formula, case, functional, remark, result
H₂O adsorbed on hydroxylated hexagonal La₂O₃(0001) with 10.0 OH per nm², "coverage 0.83 per nm², intact", RPA@PBEsol//r2SCAN+rVV10, "not checked against measurements; one of several forms of this termination; the surface is metastable, as it has a lower form", adsorption energy (negative if bound) -0.74 eV
"NH₂⁻ formation from gaseous SbBr₂(NH₂) by electron-induced ion-pair dissociation, leaving SbBr₂⁺", -, CCSD(T)//ωB97X-D3(BJ), not checked against measurements, thermochemical threshold at 0 K 10.17 eV